DFT results

When TaYSrBaO6 (space group I-4, #82) is calculated with hybrid DFT (HSE06) (remark: doubtful: the cell and its end members may not have kept one structure), the energy of mixing from Ba2YTaO6 and Sr2YTaO6 in the I4/m structure is 5.770 meV/atom.